Calculated properties

## V_O with SH added, near the amorphous SiO2/amorphous InGaZnO4 interface, distance from interface 1 into the amorphous InGaZnO4: 0.8 Å
TASK results
remark: one site in one model; a metastable level in HSE06; the passivant doesn't stay bonded at the defect; includes a wider rearrangement of the stack; an unsure charge correction; the same calculation in HSE06 missed its lab check
E(+3/+2) − EV, with EV of amorphous InGaZnO4: 1.21 eV

## In replacing Hf near the interface of an amorphous HfO2 layer on amorphous InGaZnO4, 0.4 Å deep in the a-HfO2 layer measured from interface 1, bonded to 6 O
TASK results
remark: one site in one model; a metastable level in HSE06; includes a wider rearrangement of the stack; involves a charge at which the stack's own anions bond to each other; not converged with the cell's size; the same calculation in HSE06 missed its lab check
E(+1/0) − EV, with EV of amorphous InGaZnO4: 0.80 eV